{"formula": "4H-SiC", "sg": "P63mc", "case": "B on C's site next to Ge on Si's site, 4H polytype, charge 0, spin 1/2, on the hexagonal site of Si and the quasi-cubic site of C, about C1 symmetry, nucleus: C with 4 Si at 1.89 to 1.90 Å, 3.04 Å from the atom with the most spin", "xc": "DD-PBE0 on HSE06 geometries", "¹³C Fermi contact term a [MHz]": 15.8, "dipolar ¹³C hyperfine coupling constant T (A∥ = a_iso + 2T) [MHz]": 11.4, "atomic spin population (Voronoi partitioning) [electrons]": 0.103}
{"formula": "C", "sg": "Fd-3m", "case": "Mg on C's site next to a vacancy of C, charge -1, spin 3/2, about C2h symmetry, nucleus: C with 3 C at 1.49 to 1.51 Å and 1 Mg at 2.09 Å, with the most spin, mean of 4 alike", "xc": "r²SCAN on HSE06 geometries", "remark": "the ground state is unsure; in a test radical the isotropic part was over 25% off the all-electron value", "¹³C Fermi contact term a [MHz]": 51.2, "dipolar ¹³C hyperfine coupling constant T (A∥ = a_iso + 2T) [MHz]": 16.0}